Within r2SCAN+rVV10, the etch step (*Ge)(*Si)SiF2 + HF(g) → (*Ge)SiF3 + *SiH (HF breaking the Si-Si back bond; once the site has reacted with 1 F2; Ge in place of one of the site's Si neighbours) on fluorine-passivated Si(100)-2×1 surface with one fluorine atom on each dimer atom (periodic slab with a lateral area of 1.18 nm²) (remark: its k-points omit Γ, so the gap may be too wide) is found to have a highest occupied level of the slab (before the step, relative to vacuum) of -6.73 eV and a lowest unoccupied level of the slab (before the step, relative to vacuum) of -5.28 eV.
Within r2SCAN+rVV10, the etch step (*O)3SiH + HF(g) → (*O)2SiHF + *OH (HF breaking the Si-O back bond) on α-cristobalite SiO₂(101) surface with 4.9 single silanols/nm² (periodic slab with a lateral area of 1.63 nm²) is found to have a highest occupied level of the slab (before the step, relative to vacuum) of -8.08 eV, a lowest unoccupied level of the slab (before the step, relative to vacuum) of -1.38 eV and a change in the cell's outward dipole (at the transition state, from the surface before the step) of -0.12 e Å.